Calculations on B_C in antiperovskite Co3SnC (1 out of 7) with PBEsol yield a DOS within ~0.4 eV of EF of 0.870 states/eV per atom, a spin polarization around the Fermi energy of -4.18 % and a largest atomic spin magnetic moment of 0.345 Bohr magnetons. Calculations on a free-standing 2D crystal of WMoVSe6 in Cm (1-layer slab) with r2SCAN+D3(BJ) yield a cleavage energy of 0.46 J/m^2. Calculations on a thin film exposing the (001) face of CaO2 (approximately 14 Å thick) with LDA yield an electron affinity χ of 2.47 eV. Calculations on the (110) post-perovskite CaSnO3 surface (6.0 Å slab) with PBEsol yield a specific surface energy of 1.30 J/m^2. Calculations on RbAgO2 in Cmcm with r²SCAN yield an atomic volume of 21.2 Å³/atom. Calculations on Cu substituting for Zn (site 1 of 2) in CdZn2Se3 in P3m1 (1 in 8) with PBEsol yield an energy of substitution of 1.50 eV. Calculations on CsNiCl3-type RbCoCl3 with HISS yield a total magnetic moment per atom of 0.60 μB per atom. Calculations on BaPtSn3 in Fmm2 with PBEsol yield a DOS within ~0.4 eV of EF of 0.362 states/eV per atom. With PBEsol+D3(BJ), we obtain for Ge_P (site 1 of 3) in Ga2Al3P5 in I-4m2 (1 out of 25) (remark: doubtful) a total spin magnetic moment of the cell of 0.081 Bohr magnetons and a largest atomic spin magnetic moment of 0.007 Bohr magnetons. With PBEsol, we obtain for FeBi2 in I4/mcm a speed of sound (shear waves, polycrystal) of 1.496 km s⁻¹ and a Debye temperature from elastic constants of 178.2 K. Calculations on the (11-20) YAuO2 surface in R-3m (12.4 Å slab) with MACE-MPA-0 (machine-learned potential) yield a specific surface energy of 1.02 J/m^2. Calculations on the (001) BaPdZn2 surface in Cmcm (11.3 Å slab) with PBEsol yield a DOS within ~0.2 eV of EF of 0.497 states/eV per atom. Calculations on the (100) BaGaAl surface in P4/nmm (11.1 Å slab) with N12-SX (remark: doubtful) yield an electron work function of 2.51 eV. With MACE-MPA-0 (machine-learned potential), we obtain for the (110) surface of V3Ru2 in P4/mmm (6.3 Å film) a specific surface energy of 2.26 J/m^2. Calculations on Ta3NbW4 in I4mm with WC yield a computed E_gap of 0.00 eV. Calculations on the (100) AgCd2AlS4 surface in I-42m (11.5 Å slab) with HSE03 yield an ionization potential of 6.84 eV. With r²SCAN, we obtain for V_K^× (site 2 of 2) in K2CoSnO4 in I-4 (32-atom supercell, elemental reference states) a ΔEf of 2.55 eV. Calculations on the (100) Pt6Ni5Al surface in C2/m (6.5 Å slab) with PBEsol yield a total magnetic moment per atom of 0.39 μB per atom. With HSEsol, we obtain for a (11-20) film of Cs4KH5 (about 9 Å thick (on the ordered crystal's own axes)) a computed E_gap of 2.90 eV. With r²SCAN, we obtain for the (11-20) surface of Y2PdSe in R-3m (3.9 Å film) a mean NN distance of 2.682 Å, an extent of the slab's atomic coordinates along the surface normal of 2.475 Å and a shortest interatomic contact of 2.634 Å. With vdW-DF-cx, we obtain for V_Y^× in Y3PdNiCuAl3 in P3 (supercell size: 27 atoms) a DOS within ~0.4 eV of EF of 0.694 states/eV per atom. Calculations on the (100) surface of PbB2Se4 in I422 (3.7 Å film) with LDA yield an ionization potential of 5.44 eV. With HSE06, we obtain for La2GaTe in R-3m a computed E_gap of 0.00 eV. Calculations on Nb_Ir^× in Nb2IrRh in P4/mmm (supercell size: 32 atoms) with r²SCAN yield a DOS within ~0.4 eV of EF of 0.725 states/eV per atom.